Calculated properties

compound & case & method & remark & result \\
\hline
amorphous InGaZnO4 of low density (5.24 g/cm³) & O atom (bonded to 2 In and 1 Ga; 2.55 Å from the defect) at an O vacancy holding one H (charge +1; as H on metal; the missing O was bonded to 1 In and 2 Zn; nearest metals Zn at 1.8 Å, In at 2.2 Å, Zn at 2.9 Å, Ga at 3.1 Å and Ga at 3.2 Å) & LAK on r2SCAN geometries & such values missed their lab check; a learned potential made the glass & NQCC C_Q for ¹⁷O 3.60 MHz \\
amorphous In-Ga oxide (In:Ga = 2:1) & O atom (bonded to 2 In and 2 Ga at 1.86 to 2.39 Å), defect-free, quenched sample 1 & r2SCAN with semicore states & such values missed their lab check; a learned potential made the glass & NQCC C_Q for ¹⁷O 3.40 MHz \\
glassy In2O3 & O atom (bonded to 4 In; 2.87 Å from the defect) at an O vacancy holding two H (charge 0; as two H on metals; the missing O was bonded to 4 In; nearest metals In at 2.0 Å, In at 2.1 Å, In at 2.9 Å, In at 3.2 Å and In at 3.6 Å) & HSE06 on r2SCAN geometries & such values missed their lab check; a learned potential made the glass; the structure isn't a minimum in HSE06 & NQCC C_Q for ¹⁷O 2.26 MHz \\
a-In–Ga–Zn–O with cation ratio In:Ga:Zn = 1:1:2 & O atom (bonded to 2 In and 2 Zn; 3.20 Å from the defect) at an O vacancy holding one H (charge +1; as H on metal; the missing O was bonded to 2 In and 2 Zn; nearest metals In at 1.9 Å, Zn at 2.5 Å, In at 2.6 Å, Zn at 3.0 Å and Zn at 3.4 Å) & LAK on r2SCAN geometries & such values missed their lab check; a learned potential made the glass & NQCC C_Q for ¹⁷O -0.78 MHz \\
a-In–Ga–Zn–O with cation ratio In:Ga:Zn = 5:1:3 & O atom (bonded to 2 In and 1 Ga; 3.35 Å from the defect) at interstitial H (charge -1; as a hydroxyl; nearest metals Zn at 2.4 Å, Ga at 2.5 Å, In at 2.6 Å, In at 2.7 Å and In at 2.8 Å) & r2SCAN & such values missed their lab check; a learned potential made the glass; metals trap two of the electrons, and in HSE06 such forms are almost never as stable as charge +1 & NQCC C_Q for ¹⁷O 4.95 MHz; EFG asymmetry parameter η 0.32 \\
amorphous In-Ga-Zn oxide (In:Ga:Zn = 4:2:3) & O atom (bonded to 1 Ga and 2 Zn; 3.32 Å from the defect) at an O vacancy (charge +2; the missing O was bonded to 1 Ga and 2 Zn; nearest metals Zn at 2.0 Å, Ga at 2.1 Å, Zn at 2.3 Å, In at 3.5 Å and Ga at 3.6 Å) & LAK on r2SCAN geometries & such values missed their lab check; a learned potential made the glass & NQCC C_Q for ¹⁷O 5.61 MHz \\
amorphous indium zinc oxide with an atomic In:Zn ratio of 1:3 & O atom (bonded to 1 In and 3 Zn at 1.89 to 2.22 Å), melt-quench model no. 2, without defects & LAK on r2SCAN geometries & such values missed their lab check; a learned potential made the glass & NQCC C_Q for ¹⁷O 1.65 MHz \\
a-In–Ga–Zn–O with cation ratio In:Ga:Zn = 3:2:1 & O atom (bonded to 2 In and 2 Zn; 3.37 Å from the defect) at an O vacancy holding one H (charge +1; as H on metal; the missing O was bonded to 2 In, 1 Ga and 1 Zn; nearest metals Ga at 1.9 Å, Zn at 2.5 Å, In at 2.7 Å, In at 3.1 Å and In at 3.6 Å) & LAK on r2SCAN geometries & such values missed their lab check; a learned potential made the glass & NQCC C_Q for ¹⁷O 1.85 MHz \\
a-In–Ga–Zn–O with cation ratio In:Ga:Zn = 3:1:1 & O atom (neighbours Zn at 1.95 Å (which has 4 O), Zn at 1.96 Å (4 O), Zn at 1.97 Å (4 O), In at 2.11 Å (6 O); 2.91 Å from the defect) at an O vacancy holding one H (charge +1; as H on metal; the missing O was bonded to 2 In and 2 Zn; nearest metals Zn at 1.8 Å, In at 2.2 Å, Zn at 2.6 Å, In at 3.1 Å and Ga at 3.1 Å) & HSE06 on r2SCAN geometries & such values missed their lab check; a learned potential made the glass & NQCC C_Q for ¹⁷O 3.01 MHz; EFG asymmetry parameter η 0.31 \\
a-In–Ga–Zn–O with cation ratio In:Ga:Zn = 10:1:1 & O atom (bonded to 2 In and 1 Ga; 3.06 Å from the defect) at interstitial H (charge -1; as a hydroxyl; nearest metals In at 2.6 Å, Ga at 2.7 Å, In at 2.7 Å, In at 2.7 Å and In at 2.8 Å) & HSE06 on r2SCAN geometries & such values missed their lab check; a learned potential made the glass; it may ionize in a larger cell; metals trap two of the electrons, and in HSE06 such forms are almost never as stable as charge +1 & NQCC C_Q for ¹⁷O -3.54 MHz \\
amorphous In-Ga-Zn oxide (In:Ga:Zn = 5:1:6) & O atom (bonded to 4 In and 1 Zn at 2.05 to 2.63 Å), defect-free, quenched sample 3 & LAK on r2SCAN geometries & such values missed their lab check; a learned potential made the glass & NQCC C_Q for ¹⁷O 1.11 MHz \\
amorphous In-Zn oxide (In:Zn = 2:1) & O atom (bonded to 2 In and 1 Zn; 3.21 Å from the defect) at an O vacancy holding one H (charge +1; as H on metal; the missing O was bonded to 3 In and 1 Zn; nearest metals Zn at 1.8 Å, In at 2.1 Å, In at 2.3 Å, In at 2.6 Å and In at 3.4 Å) & LAK on r2SCAN geometries & such values missed their lab check; a learned potential made the glass & NQCC C_Q for ¹⁷O 2.56 MHz \\